Crystal; Space group; Method; Shear modulus [GPa]; Young's modulus [GPa]
Y4Zn3In; R-3m; r2SCAN; 37; 94